a collision-limit estimate on PBE0-D3(BJ) run on gas-phase reaction [Zn(SiH3)2]2 → 2 Zn(SiH3)2 (remark: not checked against measurements) finished: maximum possible log10 k∞ at 200 °C, k∞ in s⁻¹ = 12.2, maximum possible log10 k∞ at 300 °C, k∞ in s⁻¹ = 13.0
ωB97X-D3(BJ) run on gaseous NbO(NH2)2⁻, singlet, anion of: diamidooxoniobium finished: E_ZPE = 1.398 eV, lowest normal-mode frequency (harmonic) = 113 cm^-1, highest harmonic vibrational frequency = 3672 cm^-1
RPBE on rescaled rev-vdW-DF2 geometries run on subsurface interstitial P under the Si-terminated MnP-type RhSi(011) surface, axes b < a < c, 1.3 P atoms/nm², most stable site 2.15 to 4.3 Å deep (remark: the same calculation in rev-vdW-DF2 missed its lab check on pure metals; a whole plane shifted sideways, so it may depend on the slab's size; metastable, as a structure with a displaced host atom lies lower) finished: absorption energy of P relative to PH3(g) − 3/2 H2(g) (negative = exothermic) = 2.42 eV, relative energy vs. surface P = 3.00 eV
LAK on r²SCAN geometries run on amorphous indium gallium zinc oxide with an atomic ratio of In:Ga:Zn = 4:1:1, In atom (bonded to 6 O; 3.74 Å from the defect) at interstitial H (charge -1; as a hydroxyl; nearest metals Ga at 2.5 Å, In at 2.6 Å, In at 2.7 Å, Ga at 2.8 Å and In at 3.1 Å) (remark: such values missed their lab check, which had only other elements; a learned potential made the glass; metals trap two of the electrons, and in HSE06 such forms are almost never as stable as charge +1; includes a lasting rearrangement of the glass) finished: ¹¹⁵In NQCC (C_Q) = 151 MHz
r²SCAN+rVV10 run on CH2F2 adsorbed on the clean Ir(111) surface, adsorbed without dissociation, 0.98/nm² finished: closest nonbonded contact between adsorbate F and surface Ir = 3.02 Å, largest change in C-H bond length on adsorption = 0.004 Å, largest change in C-F bond length on adsorption = 0.004 Å
B3LYP-D4/C-PCM run on second transition state in the aqueous cleavage of the Si-Si bond of SiH2(OH)-Si(SiH3)3 (a cluster model of silicon) by F⁻, 3 further explicit waters, etchant at 1 mol/L, associative path; at this point: Si-Si breaks finished: Si–Si distance to the leaving group = 2.752 Å, magnitude of the imaginary vibrational frequency = 114 cm^-1
RPBE//r²SCAN+rVV10 run on Si(111), with one H on each top Si atom, etch step (*Si)3SiBr + Br(g) → (*Si)2SiBr2 + *Si• (Br• breaking the Si-Si back bond), 1.15 nm² cell (remark: not checked against measurements; its electronic state is in doubt; without the halogen atom's spin-orbit coupling) finished: reaction energy from the separated reactants to the product = 0.08 eV
HISS run on +2 charge state of a peroxide created by self-trapping of holes in a-In-Ga-O (In-to-Ga ratio of 2 to 1), localized within a few Å of an O site at the valence band maximum, originally coordinated by one Ga (1.81 Å) and two In (2.08, 2.14 Å) (remark: a learned potential made the glass; not checked against measurements, and a related check on crystals missed; a single hole may be bound too weakly; one site in one model) finished: U_eff = -1.41 eV
B2GP-PLYP-D3(BJ)//ωB97X-D3(BJ) run on the gas-phase dissociative ionization e⁻ + SnMe3(vinyl) → SnMe2(vinyl) + CH3⁺ + 2 e⁻ (remark: not checked against measurements) finished: Eth (thermochemical, 0 K) = 12.67 eV
DFT-PBEsol run on (0001) face of beta-Si3N4 carrying 6.0 NH2 sites and 6.0 NH sites per nm², band of the symmetric N-H stretch of weakly hydrogen-bonded NH2 bonded to Si (2 modes per cell) at the reacting site before the step N-H* + SiMe2(NMe2)2 → N-SiMe2(NMe2)* + HNMe2, 1.5 nm² supercell (remark: not checked against measurements; rough, from few k-points) finished: sum of the two in-plane components of the infrared intensity per cell = 490 km/mol
r²SCAN+rVV10//rev-vdW-DF2 run on CH3O* decomposition to CH3* + O* over Mo/N-terminated β-Mo2N(001) (remark: not checked against measurements) finished: ΔrE for separately adsorbed species = -0.67 eV
r²SCAN-D4//ωB97X-D3(BJ) run on reactant-side complex (gas-phase oxidative addition, PtCl2(CO) + SiH2Cl2 → PtH(SiHCl2)Cl2(CO)), multiplicity = 1 (remark: not checked against measurements) finished: relative enthalpy ΔH at 298 K (isolated reactants taken as zero) = -77.5 kJ/mol
HSE06 ΔSCF on r²SCAN geometries run on amorphous indium gallium zinc oxide with an atomic ratio of In:Ga:Zn = 1:3:2, O atom (neighbours Ga at 1.82 Å (which has 4 O), Ga at 1.83 Å (4 O), Zn at 1.97 Å (4 O)), quenched sample no. 5, free of defects (remark: not checked against measurements; a learned potential made the glass) finished: O 1s chemical shift in binding energy, referenced to the average of all O sites in the defect-free film = 0.36 eV
DFT-HSE06 run on alpha-Al2O3, C–F defect pair (C_Al–F_O), most stable geometry for each charge state (remark: the supercell may bias an open shell's anisotropy; not checked against measurements) finished: thermodynamic transition level ε(+1/0) relative to the valence band maximum at a hydrostatic volumetric strain of -1.5% = 4.754 eV, thermodynamic transition level ε(+1/0) relative to the valence band maximum at a hydrostatic volumetric strain of +1.5% = 4.713 eV, thermodynamic transition level ε(+1/0) relative to the valence band maximum under -2% biaxial strain in the (001) plane = 4.870 eV, ε(+1/0) − E_VBM for the lowest-energy orientation under [100] uniaxial stress at -1% strain = 4.756 eV, ε(+1/0) − E_VBM for the lowest-energy orientation under [100] uniaxial stress at +1% strain = 4.673 eV
r²SCAN + transition-state theory with r²SCAN vibrations run on Al5W (P6322, hexagonal), W self-interstitial (W_i) (remark: this method missed its lab check on diffusion in compounds; its lowest form is W on Al's site plus Al interstitial; a lower path may exist; may depend on the cell's size) finished: log10 Dd ∥ c (defect diffusivity in cm²/s, T = 300 °C) = -12.9
DFT-HSE06 run on Al7Au3Lu (R-3c, rhombohedral), r2SCAN-relaxed structure finished: areal ballistic conductance for transport normal to the (0001) plane = 0.181 ×10¹⁵ S/m², areal ballistic conductance for transport normal to the (10-10) plane = 0.309 ×10¹⁵ S/m², areal ballistic conductance for transport normal to the (11-20) plane = 0.301 ×10¹⁵ S/m², areal ballistic conductance for transport normal to the (10-11) plane = 0.294 ×10¹⁵ S/m²
LAK on r²SCAN geometries run on amorphous In2O3 (a-In2O3), O atom (bonded to 4 In; 3.40 Å from the defect) at an O vacancy (charge 0; the missing O was bonded to 3 In; nearest metals In at 1.5 Å, In at 1.8 Å, In at 3.0 Å, In at 3.6 Å and In at 3.7 Å) (remark: such values missed their lab check; a learned potential made the glass) finished: C_Q (e²qQ/h) of ¹⁷O = -3.61 MHz
rev-vdW-DF2 run on bare W(110), ordered monolayer of the phosphonic acid C4H11O3P (R-PO(OH)2 → RPO3H* + ½ H2, R = butyl), 3.54 molecules per nm², 1 per cell (remark: this kind of calculation missed its lab check; such changes were mostly too negative) finished: work function shift relative to the uncoated surface = -2.24 eV
DFT-r2SCAN run on B-doped wurtzite Al0.75Sc0.25N with B on 8.33% of cation sites, film orientation (0001), -3% biaxial strain, Al32Sc12B4N48 simulation cell, one quasi-random structure (remark: the same calculation in r2SCAN+rVV10 missed its lab check) finished: thickness-mode electromechanical coupling coefficient kt² = 5.9 %
scalar-relativistic ωB97M-V run on isolated neutral In–Tl atom pair, lowest-energy state found, zero impact parameter, as a function of c.m. collision energy (remark: not checked against measurements) finished: r_min at 300 eV = 1.028 Å, r_min at 1000 eV = 0.768 Å, r_min at 3000 eV = 0.565 Å
HSE06 on r²SCAN geometries run on amorphous InGaZnO4 of low density (4.75 g/cm³), Zn atom (bonded to 4 O; 3.49 Å from the defect) at an O vacancy (charge 0; the missing O was bonded to 2 In, 1 Ga and 1 Zn; nearest metals Zn at 1.8 Å, Ga at 1.9 Å, In at 2.6 Å, In at 2.6 Å and Ga at 3.3 Å) (remark: such values missed their lab check; a learned potential made the glass) finished: nuclear quadrupole coupling constant C_Q of ⁶⁷Zn = 29.6 MHz
BEEF-vdW on rescaled rev-vdW-DF2 geometries run on Al in place of one Ni atom 0.7 Å below the Ni-terminated δ-Ni2Si(100) surface, axes b < a < c, Al relaxes off the site (remark: the same calculation in rev-vdW-DF2 missed its lab check on pure metals; reference state: a host atom moved far off its site) finished: solute segregation energy (zero at the corresponding site 3.8 Å deep, negative where this site is more stable) = -0.61 eV
RPBE ΔSCF on r²SCAN+rVV10 geometries run on pristine Ru(0001), W atom (in F5W; bonded to 5 F, and to Ru of the surface) of the adsorbed product of the step WF6 → WF5* + F*, coverage = 0.99/nm2 (remark: not checked against measurements; the product may have lower forms; less sure for a transition metal in a compound) finished: W 4f7/2 chemical shift from tungsten bonded to 6 F in the free WF6 molecule, vacuum-referenced by adding the adsorbate-free surface's work function = -6.77 eV
dielectric-dependent range-separated hybrid r²SCAN run on O adatom on freestanding monolayer 2H-WSe2 under 4% biaxial tensile strain (remark: depends on the cell's size; the same atoms are lower as another defect; a charge is only barely stable; such values missed their lab check) finished: (0/-) level relative to the valence band maximum = 1.95 eV, (0/-) level's depth below the conduction band minimum = 0.00 eV, vacuum-referenced (0/-1) charge transition level = -3.90 eV
DFT-r2SCAN run on m-HfO2 (space group P21/c) with substitutional Y at 12.5% and Ce at 6.25% of cation sites plus charge-compensating vacancies at 3.12% of O sites, relaxed lattice parameters and positions (zero stress), one Hf26Y4Ce2O62 SQS, no configurational averaging (remark: not checked against measurements; the polar phase is strongly distorted) finished: energy difference from the polar Pca2_1 phase, E − E(Pca2_1) = -10.8 meV per formula unit
a collision-limit estimate on PBE0-D3(BJ) run on gas-phase reaction In(CH2SiMe3)Cl2 → InCl2 + CH2SiMe3 (remark: not checked against measurements) finished: maximum possible log10 k∞ at 200 °C, k∞ in s⁻¹ = -8.9, maximum possible log10 k∞ at 300 °C, k∞ in s⁻¹ = -3.8, maximum possible log10 k∞ at 400 °C, k∞ in s⁻¹ = -0.3
scalar-relativistic LDA run on isolated neutral Mn–Te atom pair, lowest-energy state found, zero impact parameter, as a function of c.m. collision energy (remark: not checked against measurements) finished: r_min at 1 eV = 1.808 Å, r_min at 3 eV = 1.739 Å, r_min at 10 eV = 1.590 Å, r_min at 30 eV = 1.380 Å, r_min at 100 eV = 1.108 Å, r_min at 300 eV = 0.860 Å
PBEsol ΔSCF on r²SCAN geometries run on zinc-blende BN, O–O defect pair (O_N–O_N), charge 0, atom: O with 3 B at 1.47 to 1.49 Å, part of the defect (remark: such values missed their lab check) finished: O 1s BE shift referenced to the oxygen-on-nitrogen defect with charge +1 = -2.10 eV
RPBE//rev-vdW-DF2 run on Ta(CH3)_ad on N-term. ε-TaN(10-11) (remark: the same calculation in rev-vdW-DF2 missed its lab check) finished: energy of formation from Ta(s), CH4(g) and H2(g) = 1.15 eV
rev-vdW-DF2 run on AlH2(CH3) on Al/Ir-terminated IrAl(110) (remark: this method missed its lab check; a bond is so stretched that an adsorbate may be little more than its pieces) finished: Ead (negative = bound) = -3.82 eV, energy of formation from Al(s), CH4(g) and H2(g) = -2.24 eV
DFT-HSE06 run on Mg on Ga's site with added H near the interface of amorphous HfO2 on amorphous InGa3Zn2O8, 2.9 Å into the amorphous InGa3Zn2O8 from interface 1 (remark: one site in one model; shallow levels aren't counted) finished: stable charge state at the a-InGa3Zn2O8 VBM = 2 e, equilibrium charge state at EF = EC in a-InGa3Zn2O8 = 0.00 e
harmonic transition-state theory on RPBE//rev-vdW-DF2 run on SiH2F2(a) → SiH2F(a) + F(a) on the Si-terminated (111) face of TiSi2, Strukturbericht C54 finished: log10 of the reverse reaction rate per site in s⁻¹ at unit coverages and 300 °C = 6.2, log10 of the reactive sticking probability at 300 °C = -13.0